Simulation summary

* MoIr3 (P63/mmc): DFT (r2SCAN) resistivity ρ at 300 K 15.0 μΩ cm
* hexagonal CaPdPb (P6̄2m): PBEsol+SOC resistivity ρ at 300 K 44.0 μΩ cm
* orthorhombic Ta₃B₄ (Immm): DFT (r2SCAN) resistivity ρ at 300 K 9.7 μΩ cm
* tetragonal Sc₂HfAl₉ (P4/mmm): DFT (r2SCAN) resistivity ρ at 300 K 9.4 μΩ cm
* tetragonal BaPdSn₃ (I4mm): DFT (r2SCAN) resistivity ρ at 300 K 20.0 μΩ cm
* PtSi2 (Pnnm): DFT (r2SCAN) resistivity ρ at 300 K 27.0 μΩ cm
* WGe2 (Pnma): DFT (r2SCAN) resistivity ρ at 300 K 36.0 μΩ cm
* NbRh3 (Pm-3m): DFT (r2SCAN) resistivity ρ at 300 K 8.6 μΩ cm
* tetragonal Sc₅Bi₄Se (I4/mmm): DFT (r2SCAN) resistivity ρ at 300 K 59.0 μΩ cm
* cubic Tb₄PtGa₁₂ (Im3̄m): DFT (r2SCAN) resistivity ρ at 300 K 28.0 μΩ cm
* L12 Cu₃Al: DFT (r2SCAN) resistivity ρ at 300 K 4.0 μΩ cm
* orthorhombic PrNiGe₃ (Cmmm): DFT (r2SCAN) resistivity ρ at 300 K 32.0 μΩ cm
* Zr2CuSb3 (P-4m2): PBEsol+SOC resistivity ρ at 300 K 45.0 μΩ cm
* tetragonal ZrRh₄Zn₂Al (P4/mmm): DFT (r2SCAN) resistivity ρ at 300 K 8.7 μΩ cm
* orthorhombic NdZn₃ (Pnma): DFT (r2SCAN) resistivity ρ at 300 K 76.0 μΩ cm
* cubic PtCu₃ (Pm3̄m): PBEsol+SOC resistivity ρ at 300 K 4.3 μΩ cm [measured: resistivity 2.7 μΩ cm (ordered L1_2, 298 K, phonon part only, residual resistivity subtracted)]